First-principles data

| Crystal | Symmetry | System | Method | Remark | Result |
|---|---|---|---|---|---|
| HgTi | P4/nmm | - | WC | - | net magnetic moment μ 0.15 μB/atom |
| tantalum dioxide | I4_1/a | strained +1.5% in shear between [110] and [001] | r2SCAN+SOC | - | hole conductivity effective mass (directional harmonic mean) 2.546 m0; strain energy Es 0.846 meV/atom; shear stress 1.542 GPa |
| As4Se2S3 | C2/c | ε = -3.6% along [100], all other strain components zero | revPBE0 | doubtful | k at 589 nm 0.003 |
| C4H9N | P2_1/c | strained +4.5% in shear between [100] and [010] | r2SCAN+rVV10 | doubtful: the cell may not be fully relaxed | hole conductivity effective mass (directional harmonic mean) 2.985 m0 |
| V2Mn | P-3m1 | - | r2SCAN-L | doubtful: it includes the strain energy of another functional's geometry | E_f -0.20 eV/atom |
| NiGe2SeTe2 | I4/mmm | with the lattice vectors of SnGe2SeTe2 | SOGGA11 | - | calculated bandgap energy 0.00 eV |
| Pd2Y | Fd-3m | - | DFT-HSE06 | - | near-Fermi-level density of states (DOS, window half-width ≈ 0.2 eV) 0.288 states/eV per atom |
| GaAlS2Te | Pmm2 | - | DFT-PBEsol | - | E_f -0.71 eV/atom |
| TaAu | P4/mmm | - | WC | - | calculated bandgap energy 0.00 eV |
| Ba5Zn6 | P-6m2 | - | SCAN+rVV10 | - | near-Fermi-level density of states (DOS, window half-width ≈ 0.4 eV) 0.794 states/eV per atom |
| Au3Ge | Pm-3m | - | DFT-PBEsol | - | K0 138 GPa |
| C10H8Br2F2N2Pd | P-1 | at 1 GPa | r2SCAN+rVV10 | - | calculated bandgap energy 2.47 eV |